Calculated properties

According to PBEsol on r²SCAN geometries, the model's 2 Ta atoms bonded to five N, two Ta and one O in the electrode in a stack of TaN(001)/monoclinic HfO2(001)/TaN(001) (remark: atoms' shifts narrowly missed their lab check; one small model of the interface; the stack has a lower, rebuilt form) has an avg. Ta 4f ΔBE (initial state, vs. electrode-interior avg.) of 0.15 eV, a Ta 4f ΔBE (initial state, min) vs. the electrode-interior average of 0.01 eV and a maximum initial-state Ta 4f binding energy minus the mean value inside the electrode of 0.29 eV.